Computed values

CaCdFeTaO6 (R3); r2SCAN+U; modulus of elasticity in shear: 79 GPa; modulus of elasticity in tension: 206 GPa
yttrium gallium germanide Y3Ga2Ge2 (Immm, no. 71); r2SCAN; formation enthalpy: -0.88 eV per atom
Li6CuB4O10 (P-1, no. 2); r2SCAN+U (remark: the magnetic order is undecided); total magnetic moment per atom: 0.05 Bohr magnetons per atom
sodium iron gold oxide NaFe2AuO4 (P-3m1, no. 164), temperature: 300, grain: 50; Boltzmann equation in PET-OMat, on a structure that the potential relaxed and DFT didn't; relative coherence contribution to the lattice thermal conductivity at 300 K (BTE, machine-learned potential): 3.00 %; four-phonon scattering rate normalized to the total rate for heat-carrying phonons at 300 K (BTE with MLP force constants): 7.2 %; phonon mean free path at 50% cumulative lattice thermal conductivity at 300 K (BTE, machine-learning potential): 23.9 nm; a-axis lattice thermal conductivity at 300 K (BTE, machine-learned potential): 12.23 W/mK; lattice thermal conductivity along the b axis at 300 K from the Boltzmann transport equation with a machine-learning potential: 12.23 W/mK; lattice contribution to the c-axis thermal conductivity at 300 K from Boltzmann transport theory with a machine learning potential (MLP): 4.26 W/mK
VO(AsO4) (Cc, no. 9); r2SCAN+U; calculated min. direct gap: 2.45 eV
Mg3Ti4N7 (R3), double counting: following, bands: r2scan, kelvin: 600, wavelength: 5000; r2SCAN+DMFT at 600 K with no U on the anions, paramagnetic, from the conductivity under 0.5 eV; DMFT plasma energy from the partial conductivity sum rule with a cutoff of 0.5 eV: 2.96 eV
Sn5Te4I (I4/m, no. 87); r2SCAN+rVV10; formation enthalpy: -0.20 eV per atom
calcium platinum oxide Ca2PtO4 (P-62m, no. 189); r2SCAN; modulus of elasticity in shear: 69 GPa; modulus of elasticity in tension: 177 GPa
titanium tantalum nitride TiTaN2 (P63/mmc, no. 194); PBEsol; incompressibility: 329 GPa
magnesium aluminum oxide Mg5Al6O14 (C2/m, no. 12), compare: mixture; LDA; V_LDA: 9.16 Å³ per atom; LDA formation energy: -3.251 eV per atom
CaTh3P4 (Pm-3m); r2SCAN; formation enthalpy: -1.70 eV per atom
barium lanthanum titanium oxide Ba9La2Ti12O36 (P3m1, no. 156); r2SCAN, of the electrons alone, at long wavelengths; refractive index: 2.335; optical anisotropy Δn: 0.067
iron indium oxide Fe3InO6 (Ia-3, no. 206), temperature: 300, grain: 50; r2SCAN+U (remark: without scattering by spins); largest eigenvalue of κ_lat (r2SCAN+U, phonon BTE, T = 300 K): 6.27 W/mK; orientation-averaged κ_ph at 300 K with all elements monoisotopic (Boltzmann transport, r2SCAN with a Hubbard U correction): 6.30 W/mK; κ_L along a at 300 K (BTE, r2SCAN+U): 6.27 W/mK; r2SCAN+U phonon thermal conductivity in the b direction at 300 K from the Boltzmann transport equation: 6.27 W/mK; r²SCAN+U Boltzmann transport lattice thermal conductivity κ_lat along [001] at 300 K: 6.27 W/mK
Sc2CoNi intermetallic (Fm-3m, no. 225), (331) surface plane; r2SCAN+rVV10; work function Φ: 3.66 eV
Bi3Rh3O11 (P-1); r2SCAN; formation enthalpy: -0.95 eV per atom
silver zinc gallium telluride AgZn2GaTe4 (I-42m, no. 121); r2SCAN; incompressibility: 48 GPa
PbVBO4 (Pnma, no. 62), temperature: 300; Boltzmann equation in PET-OMat, on a structure that the potential relaxed and DFT didn't; relative coherence contribution to the lattice thermal conductivity at 300 K (BTE, machine-learned potential): 8.03 %; four-phonon scattering rate normalized to the total rate for heat-carrying phonons at 300 K (BTE with MLP force constants): 5.9 %; phonon mean free path at 50% cumulative lattice thermal conductivity at 300 K (BTE, machine-learning potential): 40.7 nm; a-axis lattice thermal conductivity at 300 K (BTE, machine-learned potential): 2.75 W/mK; lattice thermal conductivity along the b axis at 300 K from the Boltzmann transport equation with a machine-learning potential: 3.78 W/mK; lattice contribution to the c-axis thermal conductivity at 300 K from Boltzmann transport theory with a machine learning potential (MLP): 3.59 W/mK
CoOs2As4P2 (P-1, no. 2); r2SCAN; total magnetic moment per atom: 0.00 Bohr magnetons per atom
lanthanum bismuth oxide La2BiO2 (Cmce, no. 64), temperature: 300, bands: hse06; Boltzmann transport at a constant relaxation time (r2SCAN's bands fitted to HSE06's, with spin-orbit coupling); thermopower of the undoped material at 300 K: 272 uV/K
TiVTc2 (P4/mmm); isotropic Eliashberg theory in r2SCAN; isotropic Eliashberg T_c (r2SCAN, SOC-corrected where applicable): 0.2 K
bismuth manganese titanium oxide Bi2MnTiO6 (P21, no. 4); r2SCAN+U; mean atomic volume: 13.4 Å³ per atom
scandium aluminum oxide Sc3Al5O12 (Ia-3d, no. 230); HSE06; calculated min. direct gap: 5.87 eV
gallium aluminum antimonide GaAl6Sb7 (R3, no. 146); r2SCAN with the gap of HSE06, with independent particles; maximum refractive index over all polarization directions at a wavelength of 1310 nm: 3.31
B1 ZrN, spin-orbit: if heavy; phonons alone in r2SCAN, at 300 K; intrinsic (phonon-limited) resistivity ρ at 300 K: 14.45 μΩ-cm; electron λ_mfp (300 K, r2SCAN, any SOC correction applied): 4.8 nm [experimental value: resistivity = 21 μΩ cm (fcc)]